DFT results

## orthorhombic Y<sub>8</sub>MgNi<sub>2</sub>Al in No. 44
r2SCAN meta-GGA results
minimum yttrium–nickel bond distance d<sub>min</sub>: 2.79 Å
d<sub>NN</sub>(Mg–Mg): 2.97 Å
minimum magnesium–aluminum bond distance d<sub>min</sub>: 2.99 Å
minimum yttrium–aluminum bond distance d<sub>min</sub>: 3.21 Å
minimum yttrium–magnesium bond distance d<sub>min</sub>: 3.34 Å

## monoclinic NaAuS<sub>3</sub> in No. 15
r2SCAN meta-GGA results
d<sub>NN</sub>(S–S): 2.10 Å
minimum gold–sulfur bond distance d<sub>min</sub>: 2.29 Å
minimum sodium–sulfur bond distance d<sub>min</sub>: 2.90 Å

## CeScSb in I4/mmm
r2SCAN+rVV10 results
minimum scandium–antimony bond distance d<sub>min</sub>: 3.05 Å
minimum cerium–antimony bond distance d<sub>min</sub>: 3.28 Å

## RhPd5In6 in Cmmm
r2SCAN meta-GGA results
minimum rhodium–indium bond distance d<sub>min</sub>: 2.79 Å
minimum palladium–indium bond distance d<sub>min</sub>: 2.80 Å

## cubic SrRuO<sub>3</sub>
r2SCAN meta-GGA results
minimum ruthenium–oxygen bond distance d<sub>min</sub>: 1.97 Å
minimum strontium–oxygen bond distance d<sub>min</sub>: 2.78 Å

## rhombohedral Rb<sub>3</sub>Bi<sub>3</sub>NpS<sub>8</sub> in No. 166
r2SCAN+rVV10 results
minimum neptunium–sulfur bond distance d<sub>min</sub>: 2.71 Å
minimum bismuth–sulfur bond distance d<sub>min</sub>: 2.83 Å
minimum rubidium–sulfur bond distance d<sub>min</sub>: 3.30 Å

## rhombohedral NpHO in No. 166
r2SCAN meta-GGA results
minimum neptunium–oxygen bond distance d<sub>min</sub>: 2.34 Å
minimum neptunium–hydrogen bond distance d<sub>min</sub>: 2.37 Å

## trigonal Ti<sub>4</sub>Pt<sub>2</sub>Cu<sub>3</sub> in No. 164
r2SCAN meta-GGA results
d<sub>NN</sub>(Cu–Cu): 2.50 Å
d<sub>NN</sub>(Ti–Ti): 2.50 Å
minimum titanium–platinum bond distance d<sub>min</sub>: 2.54 Å
minimum titanium–copper bond distance d<sub>min</sub>: 2.70 Å